crystal; space group; system; theory; result; measured
Mo2P3; P-6m2; +1.5% biaxial strain in the (0001) plane; HISS; "density of states within about 0.2 eV of the Fermi level 0.126 states/eV per atom; energy relative to the unstrained cell 6.973 meV/atom; mean in-plane stress, positive in tension 4.850 GPa"; -
HfZrNbTe6; P3m1; (0001)-plane biaxial strain: -0.8%; vdW-DF3-opt2; density of states within about 0.2 eV of the Fermi level 0.483 states/eV per atom; -
Hf3Se4Te2; P3m1; -; HSE06+D3(BJ); density of states within about 0.2 eV of the Fermi level 0.102 states/eV per atom; -
Pt2Al; Fm-3m; on the lattice of Au2Al; HSE06; "density of states within about 0.2 eV of the Fermi level 0.206 states/eV per atom; mean Fermi velocity 12.75 10⁵ m/s"; -
Sn3Te2Se; R32; -; PBEsol; density of states within about 0.2 eV of the Fermi level 0.369 states/eV per atom; -
LaPdGe; P63/mmc; -; HSE03+SOC; density of states within about 0.2 eV of the Fermi level 0.856 states/eV per atom; -
ordered In0.5Al1.5NAs; Cm; -; r²SCAN+SOC; density of states within about 0.2 eV of the Fermi level 0.088 states/eV per atom; -
ZrC; P6/mmm; lattice fixed to that of ZrO; r²SCAN; density of states within about 0.2 eV of the Fermi level 0.627 states/eV per atom; -
AuInSn; R-3m; -; HSE06; density of states within about 0.2 eV of the Fermi level 0.312 states/eV per atom; -
CuSnS3; R-3; -0.75% uniaxial strain along [0001]; optB88-vdW; density of states within about 0.2 eV of the Fermi level 0.709 states/eV per atom; -
SrAuCuSi2; I-4m2; uniaxial [001] strain of -0.8%; optB88-vdW; "density of states within about 0.2 eV of the Fermi level 0.320 states/eV per atom; energy relative to the unstrained cell 0.433 meV/atom; uniaxial stress, positive in tension -0.880 GPa"; -
TaTiGe; I4/mmm; -; PBEsol; "density of states within about 0.2 eV of the Fermi level 0.577 states/eV per atom; shear modulus (Hill average) 76.87 GPa; Young's modulus (Hill average) 201.7 GPa; elastic constant C11 238.2 GPa; elastic constant C12 161.6 GPa; elastic constant C13 122.0 GPa"; -
MgTiCuZn; F-43m; 10 GPa; LDA; "density of states within about 0.2 eV of the Fermi level 0.491 states/eV per atom; mean Fermi velocity 4.349 10⁵ m/s"; -
CuHf3N4; Pm-3m; -; PBEsol; "density of states within about 0.2 eV of the Fermi level 0.287 states/eV per atom; shear modulus (Hill average) 154.6 GPa; Young's modulus (Hill average) 390.8 GPa; elastic constant C11 541.9 GPa; elastic constant C12 142.9 GPa; elastic constant C44 130.2 GPa"; -
Mg2ScSn; P4/mmm; -; PBEsol; "density of states within about 0.2 eV of the Fermi level 0.375 states/eV per atom; mean Fermi velocity 6.392 10⁵ m/s"; -
rhombohedral LaFeO3; R-3c; (0001)-plane biaxial strain: +1.2%; BEEF-vdW; "density of states within about 0.2 eV of the Fermi level 0.547 states/eV per atom; spin polarisation near the Fermi level -47.30 %; largest spin moment on one atom 3.272 μB; energy relative to the unstrained cell 1.460 meV/atom; mean in-plane stress, positive in tension 2.429 GPa"; unstrained LaFeO3 (Pnma): ordered moment = 4.6 μB (for Fe)
FeB2; Pmmn; -; LDA; density of states within about 0.2 eV of the Fermi level 0.294 states/eV per atom; -
CaCo2Si2N; I4/mmm; -; MS-PBEl; density of states within about 0.2 eV of the Fermi level 0.581 states/eV per atom; -
Y2PtCu; Amm2; on the lattice of La2PtCu; HSE06; "density of states within about 0.2 eV of the Fermi level 0.576 states/eV per atom; mean Fermi velocity 4.167 10⁵ m/s"; -
Ni2Ga2Sn; P-3m1; -; LDA; density of states within about 0.2 eV of the Fermi level 0.265 states/eV per atom; -
Co2CuAl5; Pm; -; r²SCAN; density of states within about 0.2 eV of the Fermi level 0.321 states/eV per atom; -
Nb3Zn2In; P4/mmm; on the lattice of Hf3Zn2In; r²SCAN+SOC; density of states within about 0.2 eV of the Fermi level 0.509 states/eV per atom; -
Nb2Mo2CN3; P2/m; -; HSE06; density of states within about 0.2 eV of the Fermi level 0.194 states/eV per atom; -
Zr2Zn3Ge; Pmm2; -; HSE06; density of states within about 0.2 eV of the Fermi level 0.378 states/eV per atom; -